Computed values

Pbcn HfO2 (101) slab in vacuum (8 cation layers), bare slab, Miller indices for a 4.9 × 5.7 × 5.2 Å cell by LDA on r2SCAN+rVV10 geometries (remark: not checked against measurements; it may have no barrier to the lower form; only metastable) => surface energy σ (mean of both faces) 1.77 J/m2, relative energy ΔE referenced to monoclinic P21/c bulk 748.7 meV per cation, absolute vacuum-level difference between the two surfaces 0.00 eV
a free-standing (100) film of 6 cation layers cut from antipolar orthorhombic (Pbca) ZrO2, indexed on a 10.1 × 5.3 × 5.1 Å cell, bare by HSE06 on r2SCAN+rVV10 geometries (remark: not checked against measurements; it may have no barrier to the lower form; only metastable) => surface energy σ (mean of both faces) 1.75 J/m2, relative energy ΔE referenced to monoclinic P21/c bulk 542.8 meV per cation, absolute vacuum-level difference between the two surfaces 0.00 eV
Co (Fm-3m), (243) face, unreconstructed (111) vicinal by LDA on rescaled PBEsol geometries (remark: not checked against measurements) => surface energy σ 3.10 J/m2 [measured: Co (Fm-3m): mean surface energy 2.282 J/m² (high temperature, near melting point)]